We ran DFT-HSE06 on Li3CaV3O3H9F23 (P3) and found that its calculated minimum direct band gap is 5.77 eV, its ρ is 1.73 g/cm^3 and its energy relative to the most stable decomposition products is 11 meV per atom.